DFT results

Task: estimate the PBE0-D3(BJ)/SMD//B3LYP-D4 result for the aqueous cleavage of the Si-O bond of Si(OH)3-OSiH3 (a cluster model of SiO2) by water (helped by acetic acid) (3 additional explicit H₂O, etchant at 1 mol L⁻¹, associative reaction path) (remark: this method missed its lab check).
Answer: ΔG‡(25 °C, largest rise from reactants or any earlier minimum) 76.8 kJ/mol and log10 of the pseudo-first-order Eyring rate constant per bond in s⁻¹ at 25 °C and 1 mol/L etchant -0.7

Task: estimate the RPBE//rev-vdW-DF2 result for dissociation of adsorbed SiFI3 into SiI3* and F* on Si-terminated NbSi2(10-12) (remark: not checked against measurements).
Answer: reaction energy E_rxn, non-interacting separate adsorbates -0.69 eV